Computed values

PBEsol on HSE06 geometries gives F on C's site next to a vacancy of Si in 4H-SiC [P63mc] (4H polytype, charge -2, spin 1/2, on the hexagonal site of Si and the quasi-cubic site of C, about C1 symmetry, nucleus: F with 1 Si at 1.63 Å, part of the defect, 2.75 Å from the atom with the most spin) a site spin magnetisation (Voronoi-cell integration) of 0.013 electrons.
HSE06 gives a complex of an oxygen-site vacancy and a substitutional aluminum impurity at the hafnium site in m-HfO2 (charge +2, spin 1/2, on the O site with 3 Hf at a mean 2.08 Å, about C1 symmetry, nucleus: Hf with 7 O at 2.03 to 2.25 Å, 4.69 Å from the atom with the most spin) a site spin magnetisation (Voronoi-cell integration) of 0.002 electrons and an integrated d spin density inside the atomic PAW sphere of 0.001 electrons.